Calculated properties

formula  space group  case  functional  remark  result
CdCu₂GeTe₂Se₂  #42  -  PBEsol+D3  -  calculated band gap 0.00 eV
Al₅GaP₃As₃  #25  -  r²SCAN  without LO-TO splitting  highest zone-center phonon frequency 444 cm-1
Pb₃Zn₂S₃Se₂  #166  -  PET-MAD-S 1.6 (machine-learned potential)  -  elastic constant C11 73.81 GPa; elastic constant C12 66.15 GPa; elastic constant C13 47.66 GPa; elastic constant C33 108.1 GPa; elastic constant C44 24.05 GPa
Ag₂SrSiS₃Se  #1  -  rev-vdW-DF2  -  hole mass (harmonic mean over directions) 0.396 m_e
AuKRbSb  #11  on the lattice of RbKAuAs  PBEsol  without LO-TO splitting  highest zone-center phonon frequency 198 cm-1
Ir₂Sc₃YMg₄  #38  -  r2SCAN+SOC  -  volume 21.6 Å³/atom
PdSrP  #109  -  MACE-MPA-0 (machine-learned potential)  -  formation energy -1.00 eV/atom
SnCaSr₂Te₄  #10  -  AM05  doubtful  mean electron effective mass 0.38 m_e